Computed values

We ran DFT (r2SCAN) on Ti6Ni17Si7 (space group Fm-3m, cubic) and found that its v_F is 1.81 10⁵ m/s.
When Th2SCl2 (space group R-3m, rhombohedral) is calculated with r²SCAN+rVV10, the net magnetic moment μ is 0.00 μB/atom.
We ran DFT (r2SCAN) on La4Be5B11O27F (space group P1) and found that its volume per atom is 8.6 Å³/atom.
When FeB2O4 (space group I-42d, tetragonal) is calculated with r²SCAN+U, with HSE06's ε∞, the highest Γ-point phonon frequency including LO–TO splitting is 1203 cm⁻¹ and the wavenumber span over which the real part of the dielectric function ε_1 is negative, within 770 to 1250 cm⁻¹ is 139 cm⁻¹.
We ran r²SCAN+rVV10 on CuBe2GaTe4(110) (space group I-4, tetragonal) (remark: may be polar) and found that its surface energy σ is 0.60 J/m2.
When SbAs2Se2 (space group R-3m, rhombohedral) is calculated with vdW-DF-cx, the formation energy from the elements is -0.10 eV per atom.
We ran r²SCAN, from the elastic constants on Be2SnGeP4 (space group P-4m2, tetragonal) and found that its longitudinal sound velocity v_l (polycrystalline average) is 6.73 km s⁻¹, its transverse elastic wave velocity v_t of the polycrystalline material is 4.06 km s⁻¹ and its Debye temperature (T_D) derived from the elastic tensor is 501 K.
We ran DFT (r2SCAN) on LiLa2O2(AsO4) (space group P-1, triclinic) and found that its elastic shear modulus is 46 GPa and its Young's modulus E is 120 GPa.
We ran Boltzmann equation in the hybrid HSE06, with Hf's mass set to 118.7 on Hf2Ta2O9 (space group P2/m, monoclinic) (temperature: 300, grain: 20, mass of: Hf, mass: 118.7) and found that its HSE06 mean phonon thermal conductivity κ_ph from the Boltzmann transport equation for 20 nm grains at room temperature with the mass of one atomic species altered is 5.63 W m⁻¹ K⁻¹.
When BaTa6O16 (space group Amm2, orthorhombic) is calculated with r²SCANh, the formation energy from the elements is -3.17 eV per atom.
When TiGeO4(110) (space group Cmmm, orthorhombic) is calculated with DFT (r2SCAN), the surface energy σ is 1.05 J/m2.
When AgHgCdInS4(100) (space group I-4, tetragonal) is calculated with r²SCAN+rVV10, the surface energy σ is 0.64 J/m2.
When Zr(SeO3)2 (space group P21/c) is calculated with DFT (r2SCAN), the ε_∞ (r2SCAN) is 3.58.
We ran DFT (r2SCAN) on Sc3Pt2AuSnSb2(10-13) (space group P3m1, trigonal) (remark: may be polar) and found that its surface energy σ is 1.38 J/m2.
We ran Boltzmann equation in PET-OMat, on a structure that the potential relaxed and DFT didn't on Cs2W6Br3Cl11 (space group R3, rhombohedral) (temperature: 300) and found that its average κ_L at room temperature (MLIP, BTE) is 0.17 W m⁻¹ K⁻¹, its MLIP-BTE lattice thermal conductivity κ_L in the best-conducting direction at room temperature is 0.17 W m⁻¹ K⁻¹, its smallest eigenvalue of κ_lat (ML potential, phonon BTE, T = 300 K) is 0.16 W m⁻¹ K⁻¹, its κ_L anisotropy (max/min) at room temperature from the phonon BTE with an ML potential is 1.06, its κ_L,avg (300 K, isotopically pure, BTE, MLIP) is 0.17 W m⁻¹ K⁻¹ and its mean relative phonon linewidth at room temperature (BTE, machine-learning potential) is 7.59 %.
We ran DFT (r2SCAN) on Nb19Ge5(103) (space group Pmmm, orthorhombic) and found that its surface energy σ is 2.21 J/m2.